We ran r2SCAN meta-GGA on tetragonal intermetallic NbWMo14 (No. 123) and found that its lattice constant a is 6.318 Å and its lattice constant c is 6.319 Å.